Compound & Space group & Functional & Remark & Alloy formation enthalpy from the P-6m2 parent compounds Mo₂P₃ and Mo₂As₃ [meV/atom] \\
\hline
Mo4As5P & Cm & HSE06 & doubtful: it includes the strain energy of another functional's geometry & 20.99 \\